Calculated properties

crystal  system  theory  remark  infrared intensity per cell for polarization perpendicular to the surface [km/mol]
α-cristobalite SiO2(101) slab bearing 4.9 single silanols (≡Si-OH) per square nanometer of surface  band of the Zr-O stretch of OH bonded to Zr (the higher in wavenumber of 2 such; one mode per cell) at the reacting site before the step Zr-O-H* + Hf(NMe2)4 → Zr-O-Hf(NMe2)3* + HNMe2 (earlier: ZrCl4 binds at O-H and loses Cl as HCl, then H2O replaces the grafted group's Cl with OH, releasing HCl (three times)), 1.6 nm² per periodic cell  r2SCAN+rVV10  not checked against measurements; less sure, as it couples to atoms that were held  120
Si(110) covered with hydrogen except at the reacting site  band of the Si-H stretch of SiH bonded to three Si (4 modes per cell) beside the reacting site before the step GaCl3(g) → GaCl2* + Cl* (at two bonded surface atoms (bare Si and bare Si)), 1.3 nm² per periodic cell  DFT (PBEsol)  not checked against measurements  30
amorphous Si3N4 slab bearing 4.3 NH2 and 4.3 NH per square nanometer of surface  band of the symmetric N-H stretch of NH2 bonded to Si (the higher in wavenumber of 2 such; one mode per cell) at the reacting site after the step N-H* + SiMe3(NMe2) → N-SiMe3* + HNMe2, 1.2 nm² per periodic cell  DFT (PBEsol)  not checked against measurements; one small patch, and a learned potential made the glass; the product may have lower forms  0.2
(-111) facet of monoclinic HfO2 hydroxylated to 2.3 terminal and 2.3 bridging OH sites per nm²  band of the Si-O stretch of O bonded to Hf and Si (one mode per cell) at the reacting site after the step O-H* + Si(nPr)Cl3 → O-Si(nPr)Cl2* + HCl, 1.3 nm² per periodic cell  rev-vdW-DF2  not checked against measurements; the product may have lower forms  83
Ge(100)-(2×1):H with one H bonded to each Ge of every dimer  band of the bend of GeH bonded to three Ge (4 modes per cell) at the reacting site before the step Ge-H* + HfCl4 → Ge-HfCl3* + HCl, 1.3 nm² per periodic cell  r2SCAN+rVV10  not checked against measurements  0.6
clean (0001) surface of ruthenium  band of the rock of CH3 bonded to three Ru (the lower in wavenumber of 2 such; one mode per cell) at the reacting site after the step InMe3 → InMe2* + Me*, 1.0 nm² per periodic cell  r2SCAN+rVV10  not checked against measurements; the product may have lower forms  0.0
OH-terminated amorphous InGaZnO4 (6.9 OH nm⁻²)  band of the antisymmetric Zn-O stretch of O bonded to Hf and two Zn (one mode per cell) at the reacting site before the step O-H* + O-HfCl3* → (O)2HfCl2* + HCl (earlier: HfCl4 binds at O-H and loses Cl as HCl), 1.2 nm² per periodic cell  r2SCAN+rVV10  not checked against measurements; one small patch, and a learned potential made the glass; less sure, as it couples to atoms that were held  0.8